DFT results

We ran HSE06 on Ru in an interstitial position (Ruᵢ) in corundum (aluminum(III) oxide) (spin state with total moment 2 μB for defect charge 0 and 1 μB for defect charge -1) (remark: the spin is unsure; one charge is never the lowest (negative U)) and found that its ε(0/-1) − E_v is 6.68 eV and its E_c − ε(0/-1) is 1.44 eV. When one impact of a neutral 25 eV He atom on single MoS₂ sheet (incident along the normal, aimed at a point 0.1 Å from the highest Mo atom, on a line that passes 1.77 Å from S at the top and 1.80 Å from S at the top, slab at 0 K, depths below the host's highest atom, negative above it) is calculated with r2SCAN molecular dynamics (remark: one trajectory, not a mean), the ΔE_pot(t = 0.4 fs) is 0.05 eV, the ΔE_pot(t = 2.3 fs) is 0.34 eV, the ΔE_pot(t = 4.2 fs) is 1.55 eV, the ΔE_pot(t = 6.1 fs) is 4.86 eV, the ΔE_pot(t = 8.3 fs) is 9.52 eV and the ΔE_pot(t = 10.2 fs) is 24.01 eV. When the P atom at the [1-210]-axis symmetric tilt grain boundary on the (10-13) plane of hcp Ru (area per solute atom of 0.67 nm²) is calculated with r2SCAN (remark: this method missed its lab check), the lowest segregation energy, referenced to a substitutional site in bulk Ru (negative values favour segregation) is -1.11 eV. When the bond scission of adsorbed Al(CH₃)₃Br that gives Al(CH₃)₃* and Br* on molybdenum (110) is calculated with harmonic transition-state theory on r2SCAN+rVV10//rev-vdW-DF2 (remark: the same calculation in rev-vdW-DF2 missed its lab check on barriers; the path may rise further; only an estimate, as no saddle converged; further bonds break past the saddle), the common logarithm of the rate constant of the back reaction in s⁻¹ per site, at 300 °C and unit coverages is 1.8. We ran optB88-vdW//rev-vdW-DF2 on cyclo[CH(O)CHCHCHCH] adsorbed on Rh(111) (remark: the same calculation in rev-vdW-DF2 missed its lab check) and found that its formation energy referenced to gas-phase H₂O, CH₄ and H₂ is 4.82 eV. We ran PBEsol on HSE06 geometries on a N–N defect pair (N_C–Nᵢ) in 4H-carborundum (4H polytype, charge +1, spin 1/2, on the quasi-cubic site of C, about Cs symmetry, nucleus: Si with 4 C at 1.80 to 1.88 Å, 1.8 Å from the atom with the most spin, mean of 2 alike) (remark: the isotropic part lacks core polarization) and found that its isotropic HFCC of ²⁹Si is 25.3 MHz and its axial spin-dipolar term b of the ²⁹Si A-tensor (A∥ = a_iso + 2b) is 0.59 MHz. We ran RPBE//rev-vdW-DF2 on the reaction Ti(NH)F* → TiNF* + H* on N/Ti-terminated TiN(100) (remark: the barrier may be too low, as DFT didn't follow the whole path) and found that its E_a from the adsorbed reactant is 1.03 eV. We ran LAK on r2SCAN geometries on heavily bismuth-doped silicon (Fd-3m, 3.12% of sites substituted, 1.5×10²¹ cm⁻³) (neutral dopants arranged periodically, fixed undoped r2SCAN cell, without spin-orbit interaction) (remark: the same calculation in HSE06 missed its lab check) and found that its calculated E_g(charged) − E_g(neutral) for the undoped host with as many extra electrons in jellium is -0.009 eV, its optical effective mass of the undoped host with the same number of electrons added in a jellium background is 0.388 m_e and its unscreened free-carrier plasma energy of the undoped crystal with as many electrons and a uniform neutralising background is 2.35 eV. We ran rev-vdW-DF2 on SiH₃ adsorbed on the Si-precovered (2.6 nm⁻²), Ni/Si-terminated (111) surface of NiSi (periodic surface cell of 1.16 square nanometres) and found that its nearest-neighbour distance from adsorbate Si to surface Si is 2.36 Å and its d(Si–H) in the adsorbate is 1.49 Å. We ran r2SCAN on F_O in amorphous In-Ga-Zn-O (In:Ga:Zn = 1:4:1) (q = +1, fluoride, d(F–Ga) = 1.91 Å, 1.95 Å) (remark: a learned potential made the glass) and found that its harmonic frequency of the defect's highest localized mode with the host clamped is 436 cm⁻¹ and its q_Bader of that F is -0.79 e. We ran r2SCAN+rVV10 on the ferroelectric orthorhombic phase of ZrO₂ with 6.25% Si on cation sites, the dopants filling neighbouring cation layers perpendicular to [010] one after another (zero stress, Zr₃₀Si₂O₆₄ supercell, single domain, axis 1 ∥ long axis, axis 3 ∥ P (fluorite reference)) (remark: not checked against measurements) and found that its piezoelectric tensor component e33 is -2.17 C/m2, its piezoelectric tensor component e31 is -1.63 C/m2, its piezoelectric tensor component e32 is -1.71 C/m2, its piezoelectric tensor component e15 is -0.24 C/m2 and its piezoelectric tensor component e24 is 1.03 C/m2. We ran r2SCAN+rVV10 on a 2-atom Mo cluster on hydroxylated monoclinic HfO2(-111), with 2.3 terminal OH and 2.3 bridging OH per nm² (lowest-energy flat-lying configuration) and found that its minimum Mo-Mo interatomic distance in the cluster is 2.01 Å, its nearest-neighbor distance to a surface O atom is 2.12 Å, its Bader net charge on the supported cluster (positive = electron-deficient) is 0.34 e, its net Hirshfeld spin moment of the cluster is 0.0 μ_B and its metal–support adhesion energy of the whole cluster, with the free cluster held in its adsorbed shape (positive if bound) is 2.45 eV. We ran r2SCAN on the polar Pca2₁ phase of ZrO₂ with 18.8 cat.% Sn (fully relaxed, one Zr₂₆Sn₆O₆₄ SQS, lowest unconstrained polarization switching pathway found for 32 f.u.) (remark: not checked against measurements) and found that its ferroelectric switching barrier is 25.1 meV per formula unit. We ran r2SCAN on diffusion of Pd along the fcc Au Σ5 (310)[001] symmetric tilt GB (remark: this method missed its lab check; may depend on the cell's width) and found that its E_m of the Pd interstitial/interstitialcy along [001] is 0.48 eV and its E_m of the Pd interstitial/interstitialcy along [1-30] is 0.48 eV. When a Zn atom (bonded to 4 O; 2.04 Å from the defect) at an O vacancy holding one H (charge -1; as H on metal; the missing O was bonded to 2 Ga and 2 Zn; nearest metals Zn at 2.0 Å, Ga at 2.0 Å, Zn at 2.0 Å, Ga at 2.4 Å and Zn at 3.3 Å) in InGaZnO₄ (amorphous) is calculated with HSE06 on r2SCAN geometries (remark: such values missed their lab check; a learned potential made the glass; metals trap two of the electrons, and in HSE06 such forms are almost never as stable as charge +1), the C_Q(⁶⁷Zn) is 30.1 MHz. When an In atom (neighbours O at 2.06, 2.11, 2.21, 2.22, 2.26 and 2.42 Å; nearest metal Ga at 3.09 Å; 4.48 Å from the defect) at an O vacancy (charge +1; the missing O was bonded to 1 In and 2 Ga; nearest metals Ga at 1.7 Å, In at 1.8 Å, Ga at 2.8 Å, Zn at 3.3 Å and Ga at 3.4 Å) in amorphous multicomponent oxide with In, Ga and Zn cations in a mole ratio of 1:2:1 is calculated with LAK on r2SCAN geometries (remark: a learned potential made the glass; this form is never the stable one in HSE06), the s-channel spin population in the atom's projector augmented-wave sphere is 0.001 electrons, the n_p↑ − n_p↓ within the atomic PAW sphere is 0.000 electrons and the local d spin magnetization in the PAW sphere is 0.000 electrons.